First-principles data

[r2SCAN+rVV10] Ir(111) (clean surface), surface Ir atom (bonded to 9 Ir, and to Cl and Si of the adsorbate; 0.1 Å above the adsorbate-free surface's top heavy atom) beside reacted Si2Cl6 (split into Cl2Si (on Ir), Cl3Si (on Ir) and Cl (on Ir)), coverage = 0.98/nm2 (remark: other products may be lower): length of the shortest iridium–iridium bond = 2.67 Å, maximum bond distance r_max(Ir–Ir) = 2.78 Å, Ir–Cl bond length to the adsorbate = 2.57 Å, Ir–Si bond length to the adsorbate = 2.87 Å